Simulation summary

According to HSE06 hybrid DFT, trigonal Na2BaMgPNO8 (space group P3) has a calculated electronic band gap of 6.4 eV.